DFT results

According to the RPA on formation and cohesion (on r²SCAN's orbitals), BiScTe3 in R3m has a RPA cohesive energy of 3.43 eV atom⁻¹ and a formation energy from exact exchange plus RPA correlation (EXX+RPA) of -0.805 eV atom⁻¹.